| crystal | system | theory | remark | log10(net TOF / s⁻¹) at 150 °C, without competing reactions | log10(net TOF / s⁻¹) at 250 °C, without competing reactions | log10(net TOF / s⁻¹) at 350 °C, without competing reactions | log10(net TOF / s⁻¹) at 450 °C, without competing reactions |
|---|---|---|---|---|---|---|---|
| methylated amorphous SiO2 with 2.8 Si-CH3/nm² and 1.4 OH/nm² (model of SiOCH) | reaction O-H* + BuCHCH2 → O-(BuCHCH2·H)* (BuCHCH2 = 1-hexene), 1.45 nm² cell, gas at 10 Pa | transition-state theory on rev-vdW-DF2//r²SCAN+rVV10 | this method missed its lab check on sticking probabilities; one patch of a glass that a learned potential made; the slab may have a lower form | -14.5 | -12.0 | -10.2 | -9.2 |